Calculated properties

Crystal & Symmetry & Theory & Result \\
\hline
Cs6H2ClF3 & Cm & SevenNet-0 (machine-learned potential) & G_VRH 8.29 GPa; Hill-averaged Young's modulus 20.38 GPa; ν_VRH 0.229; aggregate compressional wave velocity VP 2.550 km/s; transverse wave speed cT in a polycrystalline solid 1.512 km/s; Debye characteristic temperature from elastic data 153.8 K \\
cadmium mercury zinc selenide Cd2HgZnSe4 & Pm & MACE-MPA-0 (machine-learned potential) & G_VRH 15.09 GPa; Hill-averaged Young's modulus 40.53 GPa; ν_VRH 0.343; aggregate compressional wave velocity VP 3.288 km/s; transverse wave speed cT in a polycrystalline solid 1.607 km/s; Debye characteristic temperature from elastic data 175.6 K \\
HfAg4Zn & F-43m & PET-OMat-S (machine-learned potential) & G_VRH 32.77 GPa; Hill-averaged Young's modulus 87.84 GPa; elastic stiffness coefficient c11 119.9 GPa; elastic stiffness coefficient c12 77.66 GPa; elastic stiffness coefficient c44 44.00 GPa; ν_VRH 0.340 \\
Sn4PdNiOs2Ta4 & I-4 & MACE-MPA-0 (machine-learned potential) & G_VRH 47.92 GPa; Hill-averaged Young's modulus 131.9 GPa; elastic stiffness coefficient c11 250.7 GPa; elastic stiffness coefficient c12 143.1 GPa; elastic stiffness coefficient c13 141.7 GPa; elastic stiffness coefficient c33 244.6 GPa \\